First-principles data

Cu3Ge in Pm-3m, (311) surface, 6.6 Å film
functional: hybrid DFT (HSE06)
density of states N(E) averaged over approximately EF ± 0.2 eV: 0.255 states/eV per atom

Yb2Si2O7, (110) film, about 11 Å thick, with Se for the outermost O
functional: hybrid DFT (HSE06)
remark: 4f levels left out
calculated minimum vertical band gap: 4.826 eV

intermetallic Sc4RhAu2Ag in No. 166
functional: SevenNet-0 (machine-learned potential)
B0: 94 GPa

thallium cadmium bismuth antimonide Tl6Cd2BiSb in No. 6
functional: rMS-RPBEl
remark: doubtful: it includes the strain energy of another functional's geometry
excess enthalpy over a mechanical mixture of P21/m Tl3CdBi and P21/m Tl3CdSb: 1.401 meV atom⁻¹